We ran r2SCAN meta-GGA on an In atom (neighbours O at 2.04, 2.10, 2.11 and 2.14 Å; nearest metal Ga at 3.38 Å; 4.35 Å from the defect) at an O vacancy (charge +1; the missing O was bonded to 2 In and 1 Ga; nearest metals In at 2.0 Å, Ga at 2.0 Å, In at 2.0 Å, In at 3.5 Å and In at 3.9 Å) in amorphous In-Ga-O with In:Ga = 2:1 (remark: a learned potential made the glass; the structure isn't a minimum in HSE06; it may ionize in a larger cell; this form is never the stable one in HSE06) and found that its site-projected s spin magnetisation (PAW sphere) is 0.004 electrons, its l = 1 projected spin population in the atom's PAW augmentation sphere is 0.001 electrons and its d spin density integrated over the atom's PAW sphere is 0.000 electrons.

When an In atom (neighbours O at 2.08, 2.08, 2.11, 2.12 and 2.25 Å; nearest metal Ga at 3.17 Å; 4.44 Å from the defect) at an O vacancy with one H 3.4 Å away (charge 0; as H on metal; the missing O was bonded to 2 In and 2 Ga; the metals nearest to the vacant site are In at 2.2 Å, In at 2.3 Å, Zn at 2.4 Å, In at 2.7 Å and Ga at 3.2 Å) in a-InGaZnO (In:Ga:Zn = 2:3:1) is calculated with HSE06 on r2SCAN geometries (remark: a learned potential made the glass; this form is never the stable one in HSE06), the site-projected s spin magnetisation (PAW sphere) is 0.004 electrons, the l = 1 projected spin population in the atom's PAW augmentation sphere is 0.002 electrons and the d spin density integrated over the atom's PAW sphere is 0.001 electrons.

When an O atom (neighbours Ga at 1.88 Å (which has 4 O), Ga at 1.99 Å (4 O), In at 2.21 Å (4 O); 5.85 Å from the defect) at an O vacancy holding one H (charge 0; as H on metal; the missing O was bonded to 4 In; nearest metals In at 2.0 Å, In at 2.3 Å, In at 2.4 Å, Ga at 3.4 Å and Ga at 3.6 Å) in amorphous In-Ga-O with In:Ga = 1:2 is calculated with LAK on r2SCAN geometries (remark: a learned potential made the glass; it may ionize in a larger cell; this form is never the stable one in HSE06), the site-projected s spin magnetisation (PAW sphere) is 0.010 electrons and the l = 1 projected spin population in the atom's PAW augmentation sphere is 0.021 electrons.

When a Zn atom (neighbours O at 1.95, 1.96 and 1.98 Å; nearest metal Zn at 2.72 Å; 1.78 Å from the defect) with the most spin in its sphere at an O vacancy (charge +1; the missing O was bonded to 4 Zn; nearest metals Zn at 1.8 Å, Zn at 2.1 Å, Zn at 3.1 Å, Zn at 3.2 Å and In at 3.4 Å) in a-InGaZnO (In:Ga:Zn = 1:1:4) is calculated with r2SCAN meta-GGA (remark: a learned potential made the glass; it may ionize in a larger cell; this form is never the stable one in HSE06), the site-projected s spin magnetisation (PAW sphere) is 0.061 electrons, the l = 1 projected spin population in the atom's PAW augmentation sphere is 0.051 electrons and the d spin density integrated over the atom's PAW sphere is 0.006 electrons.

When a Zn atom (neighbours O at 1.90, 1.94 and 2.01 Å; nearest metal Ga at 2.86 Å; 1.89 Å from the defect) at an O vacancy holding one H (charge 0; as H on metal; the missing O was bonded to 1 Ga and 2 Zn; nearest metals Ga at 1.6 Å, Zn at 1.9 Å, Zn at 1.9 Å, Zn at 2.9 Å and Ga at 3.2 Å) in amorphous Ga-Zn-O with Ga:Zn = 1:5 is calculated with LAK on r2SCAN geometries (remark: a learned potential made the glass; it may ionize in a larger cell; this form is never the stable one in HSE06), the site-projected s spin magnetisation (PAW sphere) is 0.027 electrons, the l = 1 projected spin population in the atom's PAW augmentation sphere is 0.035 electrons and the d spin density integrated over the atom's PAW sphere is 0.010 electrons.

We ran LAK on r2SCAN geometries on an H atom (neighbours In at 1.76 Å (which has 3 O), In at 2.37 Å (4 O); nearest O at 2.40 and 2.79 Å) at an O vacancy holding one H (charge 0; as H on metal; the missing O was bonded to 3 In; nearest metals In at 2.2 Å, In at 2.3 Å, In at 2.4 Å, Zn at 3.2 Å and In at 3.7 Å) in a-InGaZnO₄ (low density, 4.75 g/cc) (remark: a learned potential made the glass; it may ionize in a larger cell; this form is never the stable one in HSE06) and found that its site-projected s spin magnetisation (PAW sphere) is 0.004 electrons.

When an In atom (neighbours O at 2.14, 2.15, 2.18, 2.23, 2.23 and 2.37 Å; nearest metal Zn at 3.02 Å; 4.8 Å from the defect) at an O vacancy with one H 2.8 Å away (charge 0; as H on metal; the missing O was bonded to 2 In and 1 Ga; the metals nearest to the vacant site are Ga at 1.8 Å, Ga at 2.3 Å, In at 2.4 Å, Zn at 2.5 Å and In at 2.9 Å) in a-InGaZnO (In:Ga:Zn = 4:2:3) is calculated with r2SCAN meta-GGA (remark: a learned potential made the glass; it may ionize in a larger cell; this form is never the stable one in HSE06), the site-projected s spin magnetisation (PAW sphere) is 0.004 electrons, the l = 1 projected spin population in the atom's PAW augmentation sphere is 0.002 electrons and the d spin density integrated over the atom's PAW sphere is 0.001 electrons.

We ran r2SCAN meta-GGA on an In atom (neighbours O at 2.06, 2.09, 2.10, 2.12 and 2.18 Å; nearest metal In at 3.19 Å; 2.17 Å from the defect) at an O vacancy with one H 2.9 Å away (charge 0; as H on metal; the missing O was bonded to 2 In, 1 Ga and 1 Zn; the metals nearest to the vacant site are Ga at 1.6 Å, In at 2.2 Å, In at 2.3 Å, Zn at 2.4 Å and Ga at 3.2 Å) in a-InGaZnO (In:Ga:Zn = 3:1:1) (remark: a learned potential made the glass; the structure isn't a minimum in HSE06; it may ionize in a larger cell; this form is never the stable one in HSE06) and found that its site-projected s spin magnetisation (PAW sphere) is 0.002 electrons, its l = 1 projected spin population in the atom's PAW augmentation sphere is 0.001 electrons and its d spin density integrated over the atom's PAW sphere is 0.004 electrons.

We ran r2SCAN meta-GGA on an O atom (neighbours Ga at 1.84 Å (which has 4 O), Ga at 1.94 Å (4 O), Zn at 2.08 Å (4 O); 2.67 Å from the defect) at an O vacancy holding two H (charge +1; as H2; the missing O was bonded to 2 Ga and 2 Zn; nearest metals Ga at 2.2 Å, Ga at 2.3 Å, Zn at 2.3 Å, Zn at 2.4 Å and Zn at 3.4 Å) in amorphous Ga-Zn-O with Ga:Zn = 2:1 (remark: a learned potential made the glass; this form is never the stable one in HSE06) and found that its site-projected s spin magnetisation (PAW sphere) is 0.008 electrons and its l = 1 projected spin population in the atom's PAW augmentation sphere is 0.040 electrons.

We ran LAK on r2SCAN geometries on a Zn atom (neighbours O at 1.90, 1.96 and 1.98 Å; nearest metal Zn at 2.69 Å; 1.9 Å from the defect) at an O vacancy holding one H (charge 0; as H on metal; the missing O was bonded to 1 Ga and 3 Zn; nearest metals Zn at 1.5 Å, Zn at 1.9 Å, Zn at 2.3 Å, Ga at 2.5 Å and In at 3.6 Å) in amorphous In-Ga-Zn oxide (In:Ga:Zn = 1:3:6) (remark: a learned potential made the glass; it may ionize in a larger cell; this form is never the stable one in HSE06) and found that its site-projected s spin magnetisation (PAW sphere) is 0.054 electrons, its l = 1 projected spin population in the atom's PAW augmentation sphere is 0.060 electrons and its d spin density integrated over the atom's PAW sphere is 0.011 electrons.

We ran r2SCAN meta-GGA on a Ga atom (neighbours O at 1.93, 1.94, 1.95 and 2.09 Å; nearest metal Ga at 2.97 Å; 1.82 Å from the defect) with the most spin in its sphere at an O vacancy holding one H (charge 0; as H on metal; the missing O was bonded to 3 Ga; nearest metals Ga at 1.6 Å, Ga at 1.8 Å, Ga at 2.3 Å, Ga at 3.3 Å and Ga at 3.7 Å) in a-Ga₂O₃ (remark: a learned potential made the glass; this form is never the stable one in HSE06) and found that its site-projected s spin magnetisation (PAW sphere) is 0.147 electrons, its l = 1 projected spin population in the atom's PAW augmentation sphere is 0.094 electrons and its d spin density integrated over the atom's PAW sphere is 0.008 electrons.

When a Ga atom (neighbours O at 1.84, 1.92 and 1.93 Å; nearest metal Ga at 2.85 Å; 3.09 Å from the defect) with the most spin in its sphere at an O vacancy holding one H (charge 0; as H on metal; the missing O was bonded to 1 In and 2 Ga; nearest metals Ga at 1.8 Å, Ga at 2.3 Å, Ga at 3.1 Å, In at 3.4 Å and Ga at 3.5 Å) in a-InGaZnO (In:Ga:Zn = 1:2:1) is calculated with LAK on r2SCAN geometries (remark: a learned potential made the glass; this form is never the stable one in HSE06), the site-projected s spin magnetisation (PAW sphere) is 0.206 electrons, the l = 1 projected spin population in the atom's PAW augmentation sphere is 0.128 electrons and the d spin density integrated over the atom's PAW sphere is -0.001 electrons.

We ran r2SCAN meta-GGA on an In atom (neighbours O at 2.09, 2.13, 2.15, 2.20 and 2.26 Å; nearest metal Zn at 3.15 Å; 2.28 Å from the defect) at an O vacancy with one H 2.9 Å away (charge 0; as H on metal; the missing O was bonded to 3 In and 1 Zn; the metals nearest to the vacant site are In at 2.1 Å, In at 2.2 Å, Zn at 2.3 Å, In at 2.3 Å and In at 3.6 Å) in amorphous In-Ga-Zn oxide (In:Ga:Zn = 4:1:1) (remark: a learned potential made the glass; it may ionize in a larger cell; this form is never the stable one in HSE06) and found that its site-projected s spin magnetisation (PAW sphere) is 0.007 electrons, its l = 1 projected spin population in the atom's PAW augmentation sphere is 0.001 electrons and its d spin density integrated over the atom's PAW sphere is 0.002 electrons.

We ran HSE06 on r2SCAN geometries on a Ga atom (neighbours O at 1.86, 1.92, 1.92, 2.04 and 2.13 Å; nearest metal Ga at 3.01 Å; 4.83 Å from the defect) at an O vacancy with two H 2.3 and 2.4 Å away (charge +1; as H2; the missing O was bonded to 3 Ga; the metals nearest to the vacant site are Ga at 1.7 Å, Ga at 2.6 Å, Ga at 2.8 Å, Ga at 2.9 Å and Ga at 3.4 Å) in amorphous Ga-Zn-O with Ga:Zn = 5:1 (remark: a learned potential made the glass; this form is never the stable one in HSE06) and found that its site-projected s spin magnetisation (PAW sphere) is 0.003 electrons, its l = 1 projected spin population in the atom's PAW augmentation sphere is 0.002 electrons and its d spin density integrated over the atom's PAW sphere is 0.001 electrons.

When an In atom (neighbours O at 2.05, 2.09, 2.13, 2.16 and 2.18 Å; nearest metal Zn at 2.94 Å; 4.96 Å from the defect) at an O vacancy with one H 3.4 Å away (charge 0; as H on metal; the missing O was bonded to 2 Ga and 1 Zn; the metals nearest to the vacant site are Ga at 1.3 Å, Ga at 2.0 Å, Zn at 2.6 Å, Zn at 3.1 Å and Zn at 3.4 Å) in a-InGaZnO (In:Ga:Zn = 1:1:2) is calculated with LAK on r2SCAN geometries (remark: a learned potential made the glass; this form is never the stable one in HSE06), the site-projected s spin magnetisation (PAW sphere) is 0.003 electrons, the l = 1 projected spin population in the atom's PAW augmentation sphere is 0.002 electrons and the d spin density integrated over the atom's PAW sphere is 0.001 electrons.

When an H atom (neighbours Zn at 1.58 Å (which has 3 O), In at 2.00 Å (4 O); nearest O at 2.45 and 2.76 Å) at an O vacancy holding one H (charge 0; as H on metal; the missing O was bonded to 2 In and 2 Zn; nearest metals In at 1.7 Å, In at 2.1 Å, Zn at 2.5 Å, Zn at 2.7 Å and Zn at 2.9 Å) in a-InGaZnO (In:Ga:Zn = 5:1:6) is calculated with LAK on r2SCAN geometries (remark: a learned potential made the glass; it may ionize in a larger cell; this form is never the stable one in HSE06), the site-projected s spin magnetisation (PAW sphere) is 0.016 electrons.

When an O atom (neighbours In at 2.14 Å (which has 6 O), In at 2.19 Å (6 O), In at 2.21 Å (6 O), In at 2.24 Å (4 O); 2.81 Å from the defect) at an O vacancy with one H 2.5 Å away (charge 0; as H on metal; the missing O was bonded to 3 In and 1 Zn; the metals nearest to the vacant site are In at 2.0 Å, In at 2.4 Å, In at 2.5 Å, In at 2.5 Å and Zn at 3.7 Å) in amorphous In-Zn oxide (In:Zn = 5:1) is calculated with HSE06 on r2SCAN geometries (remark: a learned potential made the glass; it may ionize in a larger cell; this form is never the stable one in HSE06), the site-projected s spin magnetisation (PAW sphere) is 0.008 electrons and the l = 1 projected spin population in the atom's PAW augmentation sphere is 0.053 electrons.

When a Zn atom (neighbours O at 1.94, 2.00, 2.05, 2.19 and 2.25 Å; nearest metal Ga at 2.75 Å; 4.49 Å from the defect) at an O vacancy (charge +1; the missing O was bonded to 2 Ga and 1 Zn; nearest metals Zn at 1.4 Å, Ga at 2.1 Å, Ga at 2.5 Å, Ga at 2.7 Å and Ga at 3.3 Å) in amorphous Ga-Zn-O with Ga:Zn = 1:2 is calculated with HSE06 on r2SCAN geometries (remark: a learned potential made the glass; this form is never the stable one in HSE06), the site-projected s spin magnetisation (PAW sphere) is 0.002 electrons, the l = 1 projected spin population in the atom's PAW augmentation sphere is 0.002 electrons and the d spin density integrated over the atom's PAW sphere is 0.001 electrons.

When an O atom (neighbours Ga at 1.94 Å (which has 4 O), Zn at 2.05 Å (4 O), In at 2.11 Å (6 O); 2.52 Å from the defect) at an O vacancy holding one H (charge 0; as H on metal; the missing O was bonded to 2 In and 1 Ga; nearest metals Ga at 1.6 Å, In at 1.7 Å, Ga at 3.3 Å, In at 3.4 Å and Zn at 3.5 Å) in a-InGaZnO (In:Ga:Zn = 2:1:2) is calculated with r2SCAN meta-GGA (remark: a learned potential made the glass; it may ionize in a larger cell; this form is never the stable one in HSE06), the site-projected s spin magnetisation (PAW sphere) is 0.005 electrons and the l = 1 projected spin population in the atom's PAW augmentation sphere is 0.057 electrons.

We ran HSE06 on r2SCAN geometries on a Ga atom (neighbours O at 1.82, 1.82, 1.85 and 1.88 Å; nearest metal Zn at 2.88 Å; 4.63 Å from the defect) at an O vacancy holding one H (charge 0; as H on metal; the missing O was bonded to 1 Ga and 2 Zn; nearest metals Ga at 1.7 Å, Zn at 2.0 Å, Zn at 2.1 Å, Ga at 2.9 Å and Zn at 3.3 Å) in amorphous Ga-Zn-O with Ga:Zn = 1:1 (remark: a learned potential made the glass; it may ionize in a larger cell; this form is never the stable one in HSE06) and found that its site-projected s spin magnetisation (PAW sphere) is 0.005 electrons, its l = 1 projected spin population in the atom's PAW augmentation sphere is 0.005 electrons and its d spin density integrated over the atom's PAW sphere is 0.000 electrons.

When an In atom (neighbours O at 2.08, 2.15, 2.22, 2.24 and 2.62 Å; nearest metal In at 3.13 Å; 3.65 Å from the defect) with the most spin in its sphere at an O vacancy (charge +1; the missing O was bonded to 3 In; nearest metals In at 2.2 Å, In at 2.3 Å, In at 2.8 Å, Zn at 3.6 Å and In at 3.7 Å) in a-InGaZnO (In:Ga:Zn = 10:1:1) is calculated with LAK on r2SCAN geometries (remark: a learned potential made the glass; it may ionize in a larger cell; this form is never the stable one in HSE06), the site-projected s spin magnetisation (PAW sphere) is 0.100 electrons, the l = 1 projected spin population in the atom's PAW augmentation sphere is 0.059 electrons and the d spin density integrated over the atom's PAW sphere is 0.002 electrons.

We ran LAK on r2SCAN geometries on an In atom (neighbours O at 2.05, 2.06, 2.06, 2.27 and 2.57 Å; H at 2.20 Å; nearest metal Ga at 3.18 Å; 2.2 Å from the defect) at an O vacancy holding one H (charge 0; as H on metal; the missing O was bonded to 1 In and 2 Ga; nearest metals Ga at 1.7 Å, Ga at 1.9 Å, In at 2.4 Å, Ga at 3.4 Å and Zn at 3.5 Å) in a-InGaZnO (In:Ga:Zn = 1:4:1) (remark: a learned potential made the glass; it may ionize in a larger cell; this form is never the stable one in HSE06) and found that its site-projected s spin magnetisation (PAW sphere) is 0.008 electrons, its l = 1 projected spin population in the atom's PAW augmentation sphere is 0.009 electrons and its d spin density integrated over the atom's PAW sphere is 0.003 electrons.

We ran r2SCAN meta-GGA on an In atom (neighbours O at 2.11, 2.17, 2.17, 2.18 and 2.21 Å; nearest metal Ga at 3.11 Å; 2.64 Å from the defect) at an O vacancy with one H 3.4 Å away (charge 0; as H on metal; the missing O was bonded to 3 In and 1 Zn; the metals nearest to the vacant site are Ga at 1.7 Å, In at 1.8 Å, In at 2.3 Å, Zn at 2.9 Å and In at 3.6 Å) in a-InGaZnO (In:Ga:Zn = 2:1:1) (remark: a learned potential made the glass; this form is never the stable one in HSE06) and found that its site-projected s spin magnetisation (PAW sphere) is 0.004 electrons, its l = 1 projected spin population in the atom's PAW augmentation sphere is 0.003 electrons and its d spin density integrated over the atom's PAW sphere is 0.001 electrons.

We ran HSE06 on r2SCAN geometries on an In atom (neighbours O at 2.13, 2.14 and 2.32 Å; H at 2.38 Å; nearest metal Zn at 2.97 Å; 2.38 Å from the defect) with the most spin in its sphere at an O vacancy holding one H (charge 0; as H on metal; the missing O was bonded to 2 In and 1 Ga; nearest metals Ga at 1.8 Å, In at 2.4 Å, In at 2.5 Å, Ga at 3.1 Å and Zn at 3.2 Å) in a-InGaZnO (In:Ga:Zn = 3:1:2) (remark: a learned potential made the glass; it may ionize in a larger cell; this form is never the stable one in HSE06) and found that its site-projected s spin magnetisation (PAW sphere) is 0.251 electrons, its l = 1 projected spin population in the atom's PAW augmentation sphere is 0.067 electrons and its d spin density integrated over the atom's PAW sphere is 0.003 electrons.